Simulation summary

crystal & case & method & remark & result \\
\hline
α-cristobalite SiO2(101) with 4.9 single silanols per nm² & surface O atom (bonded to H and Si, and to Co of the adsorbate; level with the adsorbate-free surface's top heavy atom) beside the adsorbed product of the step O-Co(C5H5)* + H2O2 → O-Co(OOH)* + CpH (earlier: CoCp2 binds at O-H and loses Cp as CpH), coverage 0.61 per nm² & PBEsol ΔSCF on r2SCAN+rVV10 geometries & its lab check passed, but had no case like this; the product may have lower forms & BE(O 1s) relative to E$_{vac}$ of the surface prior to adsorption (single-line experimental calibration) 539.22 eV; XPS chemical shift of O 1s from the substrate component 1.27 eV \\
monoclinic HfO$_2$ ($\bar{1}$11) surface after fluorination (18.3 × 10¹⁴ F atoms/cm²) & O atom (bonded to C, and to Hf of the surface) of intact adsorbed acetone, adsorption density 0.76 nm⁻² & r2SCAN ΔSCF on r2SCAN+rVV10 geometries & its lab check passed, but had no case like this; the surface is metastable, as it has a lower form; a bond of the surface opens & BE(O 1s) relative to E$_{vac}$ of the surface prior to adsorption (single-line experimental calibration) 539.42 eV; XPS chemical shift of O 1s from the substrate component 1.58 eV; O 1s initial-state shift vs. the substrate line 0.56 eV; final-state term of ΔE$_B$(O 1s) relative to the substrate peak 1.02 eV \\